First-principles data

Calculations on the band of the antisymmetric N-C stretch of CH2 bonded to C and N (mixed with the rock of CH3 bonded to C; rock of CH2 bonded to C and N; one mode per cell) at the reacting site after the step O-SiMe3* + SiH2(NEt2)2 → O-SiH2(NEt2)* + SiMe3(NEt2) (earlier: SiMe3(NMe2) binds at O-H and loses NMe2 as HNMe2) on (101)-oriented alpha-cristobalite SiO$_{2}$ with 4.9 Q3 Si-OH surface sites per nm² (1.6 nm² cell) with r²SCAN+rVV10 (remark: the product may have lower forms) yield a mean internuclear distance r of the bonds taking part in the stretch of 1.479 Å, a Cartesian force constant of the bonded pair projected onto the bond axis of 16.7 eV/Å² and a proportion of the band due to the named motion of 38 %.
Calculations on the band of the symmetric N-C stretch of CH2 bonded to C and N (mixed with the C-C stretch of CH3 bonded to C; rock of CH3 bonded to C; the higher in wavenumber of 2 such; one mode per cell) at the reacting site after the step Si-H* + Hf(NEt2)4 → Si-Hf(NEt2)3* + HNEt2 on Si(100)-(2×1), with one H on each dimer atom (1.2 nm² cell) with r²SCAN+rVV10 (remark: the product may have lower forms) yield a mean internuclear distance r of the bonds taking part in the stretch of 1.461 Å, a Cartesian force constant of the bonded pair projected onto the bond axis of 17.7 eV/Å² and a proportion of the band due to the named motion of 26 %.
Calculations on the band of the antisymmetric Ru-C stretch of CH bonded to two C and Ru (mixed with the skeletal bend at CH bonded to two C and Ru; one mode per cell) at the reacting site after the step Ru(chd)(CO)3 → Ru(chd)(CO)2* + CO (chd = 1,3-cyclohexadiene) on (0001)-oriented β-Si$_{3}$N$_{4}$ with 6.0 NH$_{2}$ and 6.0 NH surface species per nm² (1.5 nm² cell) with r²SCAN+rVV10 (remark: the product may have lower forms) yield a mean internuclear distance r of the bonds taking part in the stretch of 2.200 Å, a Cartesian force constant of the bonded pair projected onto the bond axis of 4.8 eV/Å² and a proportion of the band due to the named motion of 52 %.
Calculations on the band of the antisymmetric Si-Cl stretch of Cl bonded to Hf and Si (mixed with the antisymmetric Hf-O stretch of O bonded to three Hf and Si; antisymmetric Hf-O stretch of OH bonded to two Hf; one mode per cell) at the reacting site after the step O-H* + SiCl4 → O-SiCl3* + HCl on hydroxylated monoclinic HfO2(-111), with 2.3 terminal OH and 2.3 bridging OH per nm² (1.3 nm² cell) with DFT (PBEsol) (remark: the product may have lower forms) yield a mean internuclear distance r of the bonds taking part in the stretch of 2.178 Å.
Calculations on the band of the C-C stretch of CH bonded to two C and two Ru (mixed with the bend of CH bonded to two C and Ru; the higher in wavenumber of 2 such; one mode per cell) at the reacting site after the step RuCp2 → C10H9Ru* + H* (RuCp2 dissociates at a C-H bond of a ring) on bare Ru(0001) surface (1.0 nm² cell) with r²SCAN+rVV10 (remark: the product may have lower forms) yield a mean internuclear distance r of the bonds taking part in the stretch of 1.499 Å, a Cartesian force constant of the bonded pair projected onto the bond axis of 15.5 eV/Å² and a proportion of the band due to the named motion of 33 %.
With rev-vdW-DF2, we obtain for the band of the antisymmetric Al-O stretch of O bonded to three Al and Hf (mixed with the symmetric Hf-O stretch of O bonded to three Al and Hf; Al-O stretch of O bonded to three Al and Hf; one mode per cell) at the reacting site after the step HfCl4 → HfCl3* + Cl* on adsorbate-free α-Al$_{2}$O$_{3}$(0001) (1.4 nm² cell) (remark: other bonds also changed, which the equation doesn't show; the product may have lower forms) a mean internuclear distance r of the bonds taking part in the stretch of 1.815 Å.
Calculations on the band of the C-C stretch of CH3 bonded to C (mixed with the twist of SiH2 bonded to N and O; Si-N stretch of NH bonded to C and Si; the 3rd highest in wavenumber of 4 such; one mode per cell) at the reacting site before the step O-SiH2(NHtBu)* + H2O → O-SiH2(OH)* + tBuNH2 (earlier: SiH2(NHtBu)2 binds at O-H and loses NHtBu as tBuNH2) on a-InGaZnO$_{4}$ (6.9 OH/nm²) (1.2 nm² cell) with r²SCAN+rVV10 (remark: one small patch, and a learned potential made the glass) yield a mean internuclear distance r of the bonds taking part in the stretch of 1.531 Å, a Cartesian force constant of the bonded pair projected onto the bond axis of 16.5 eV/Å² and a proportion of the band due to the named motion of 23 %.